Calculations on CrB4 (chromium tetraboride) (space group Immm) (under uniaxial strain of +1.6% in the [100] direction, other dimensions fixed) with MVS yield a density of states within about 0.2 eV of the Fermi level of 0.122 states/eV per atom. With GGA-PBEsol, we obtain for YCuMnGe2 (space group I-4m2) (-1.5% uniaxial strain along [110]) a magnetic moment of 0.61 μB per atom. Calculations on AsNi5Si (space group P4/mmm) (uniaxial strain ε = +1% along [001]) with r²SCAN yield a computed band gap of 0.00 eV. With r²SCAN, we obtain for Cu3Ga2Zn (space group P4/mmm) a formation energy of -0.04 eV per atom.